Computed values

Formula & Symmetry & System & Theory & Remark & Result \\
\hline
alpha-Si$_{3}$N$_{4}$ & P31c & Ce at the Si position (site 1 of 2), 1/12 substitution & PBE & - & unit-cell parameter a 8.000 angstrom; lattice parameter c 5.741 angstrom; doped-site bond distance d$_{avg}$, averaged over the 4 nearest neighbours 2.170 angstrom; atomic volume change ΔΩ/Ω$_{0}$ 5.362 % \\
GaAlAs2 & R3m & - & HSE06 & - & theoretical band gap 1.90 eV \\
IrPtO4 & Cmmm & (100) surface, 12.9 Å film & MACE-MPA-0 (machine-learned potential) & - & specific surface energy 0.88 J/m2 \\
WMoTe$_{4}$ & P-3m1 & - & HSE06 & - & theoretical widest band gap in the vicinity of the Fermi level 1.161 eV; theoretical energy of the lowest unoccupied state relative to the highest occupied state 1.161 eV \\
Li$_{2}$TaNbO$_{6}$ & R-3 & W at the Nb position, 1/4 substitution & PBEsol & doubtful & ΔE$_{sub}$ 2.44 eV \\
chalcopyrite Ga$_{2}$PAs (110) surface & I-42d & 17.7 Å slab & PBE+D3(BJ) & - & electron affinity χ 4.03 eV \\
SiGe & Cm & Bi at the Ge position (site 2 of 7), 1/21 substitution & PW91 & doubtful: it includes the strain energy of another functional's geometry & ΔE$_{sub}$ 1.57 eV \\
Na3CaYSe4 & P-43m & La substituting for Y, 1 in 4 & PBEsol & - & theoretical widest band gap in the vicinity of the Fermi level 2.447 eV; theoretical energy of the lowest unoccupied state relative to the highest occupied state 2.447 eV \\